Calculated properties

Task: estimate the DFT-r2SCAN result for the Σ17 (223)[1-10] symmetric tilt grain boundary in rock-salt TiC (remark: a lower structure may exist).
Answer: minimum C–C separation 1.40 Å, d$_{min}$(C-Ti) 2.01 Å and minimum Ti–Ti separation 2.89 Å

Q: What does DFT-r2SCAN give for the (41-52) twin boundary in WC-type WC?
A: The minimum C–C separation is 1.48 Å, the d$_{min}$(C-W) is 2.06 Å and the minimum W–W separation is 2.57 Å.

Q: What does DFT-r2SCAN give for C (Fd-3m) (under a constant hydrostatic pressure of 4 GPa, in shear on (111) along [11-2], other stresses relaxed, stress and strain counted from the hydrostatic state)?
A: The min. C-C distance at max. stress (neighbors defined at zero strain) is 1.49 Å and the max. C-C interatomic distance at max. stress (zero-strain neighbor list) is 1.68 Å.